Simulation summary

Calculations on a freestanding (010)-oriented Hf0.5Zr0.5O2 thin film 6 cation layers thick, cut from the ferroelectric orthorhombic Pca2_1 phase (polar axis along c, alternating Hf and Zr planes, 2 H2O adsorbed per 27 Å² surface cell on each side) with HSE06 on r²SCAN+rVV10 geometries (remark: this method missed its lab check; sensitive to the arrangement of H; the k-mesh can miss a band edge) yield a depth of the bulk valence band maximum below the average of the two surface vacuum levels of 7.80 eV. With HSE06 on r²SCAN+rVV10 geometries, we obtain for a free-standing (011) film of 6 cation layers cut from polar orthorhombic (Pca21) ZrO2 (polar axis c, 1×2 cell, with 1 × (O²⁻ added on the positive face and O²⁻ taken off on the negative face) per 76 Å² cell) (remark: not checked against measurements; the k-mesh can miss a band edge) an ionization potential (IP) on the positive-polarization side of 6.85 eV, an ionisation potential at the negatively polarised face of 6.52 eV, an Eea (positively polarised face) of 1.97 eV, an electron affinity (negative polarization face) of 1.64 eV and a theoretical VBM–CBM gap (counting any surface states) of 4.88 eV. With HSE06 on r²SCAN+rVV10 geometries, we obtain for an isolated slab with 5 metal-atom layers built from bulk P21/c HfO2 in the (110) orientation (no adsorbates) (remark: this method missed its lab check; the k-mesh can miss a band edge) an ionization energy from the bulk VBM at the surface with the higher vacuum level of 6.91 eV and a bulk-referenced IP of the surface with the lower vacuum energy of 6.88 eV.